First-principles data

| compound | symmetry | case | measured | theory | remark | result |
|---|---|---|---|---|---|---|
| SrMnO3 | R-3c | - | SrMnO3 (cubic perovskite, Pm-3m): ordered moment 2.6 μB (for Mn) | AM05 | not the ground state | average DOS within approximately ±0.2 eV of the Fermi level 0.286 states/eV per atom; spin polarization near EF 99.64 %; highest spin moment of any atom 2.378 μB |
| Mo2Ru | P-3m1, #164 | - | - | r2SCAN | - | average DOS within approximately ±0.2 eV of the Fermi level 1.135 states/eV per atom; Hill shear modulus 77.37 GPa; Hill-averaged Young's modulus 212.5 GPa; elastic stiffness c11 404.6 GPa; elastic stiffness c12 263.4 GPa; elastic stiffness c13 186.5 GPa |
| 1T-PdSe2 | P-3m1 | - | - | LAK | doubtful: it relaxed to a cell whose proportions differ from the given one's by over 8% | average DOS within approximately ±0.2 eV of the Fermi level 0.287 states/eV per atom; ⟨vF⟩ 3.472 10⁵ m/s |
| Zn4NiCuGa2 | P4/mmm | - | - | r2SCAN | doubtful | average DOS within approximately ±0.2 eV of the Fermi level 0.288 states/eV per atom |
| Pt4NiCu5 | C2/m, #12 | - | - | PBEsol | - | average DOS within approximately ±0.2 eV of the Fermi level 0.926 states/eV per atom; spin polarization near EF -15.20 %; highest spin moment of any atom 0.350 μB |
| Ti2Pd4Ni2B | I4/mmm, #139 | - | - | BEEF-vdW | - | average DOS within approximately ±0.2 eV of the Fermi level 1.450 states/eV per atom; spin polarization near EF 61.32 %; highest spin moment of any atom 0.777 μB |
| WPd4 | I4/m, #87 | - | - | HSE06 | - | average DOS within approximately ±0.2 eV of the Fermi level 0.539 states/eV per atom |
| CsCl-type rhodium aluminide | - | biaxially strained by +1.5% in the (001) plane, cell otherwise fixed | - | HSE06 | - | average DOS within approximately ±0.2 eV of the Fermi level 0.182 states/eV per atom; ⟨vF⟩ 8.023 10⁵ m/s |
| Rb2Sc2Bi2Se | I4/mmm | - | - | PBEsol+SOC | - | average DOS within approximately ±0.2 eV of the Fermi level 0.226 states/eV per atom |
| Ti5VSn2O2 | Amm2, #38 | at a pressure of 3 GPa | - | PBEsol | - | average DOS within approximately ±0.2 eV of the Fermi level 0.683 states/eV per atom |
| CaPt4In2Sn | R-3m | - | - | HSE06 | - | average DOS within approximately ±0.2 eV of the Fermi level 0.296 states/eV per atom |
| Y2WMoGe2C | Cm, #8 | under uniaxial strain of +1.5% in the [001] direction | - | PBEsol | doubtful: the average over energy may be far from the value at the Fermi level itself, and can even change the other way | average DOS within approximately ±0.2 eV of the Fermi level 0.271 states/eV per atom |
| NiCu2Sn4 | R-3m, #166 | at the lattice parameters of AuCu2Sn4 | - | r2SCAN | - | average DOS within approximately ±0.2 eV of the Fermi level 0.429 states/eV per atom |
| Ti2Ir3Ni2Al3 | P4mm, #99 | - | - | PBEsol+SOC | - | average DOS within approximately ±0.2 eV of the Fermi level 0.686 states/eV per atom |
| WTa | Cmme, #67 | at the lattice parameters of WMo | - | r2SCAN | - | average DOS within approximately ±0.2 eV of the Fermi level 0.626 states/eV per atom |
| Hg2Sn2STe3 | Pmmm, #47 | - | - | LDA | - | average DOS within approximately ±0.2 eV of the Fermi level 0.356 states/eV per atom |